Calculations on LaNbF7 [P21/c] with r²SCAN+rVV10 yield a computed E_gap of 2.83 eV.
With DFT-r2SCAN, we obtain for Zn3Sc2N4 [P63/mmc] a computed E_gap of 0.81 eV.
With DFT-HSE06, we obtain for NaBa3Ge5 [Fdd2] a computed E_gap of 0.00 eV.
Calculations on CaF₆Li₄ [P4/mmm] with DFT-r2SCAN yield a computed E_gap of 7.73 eV.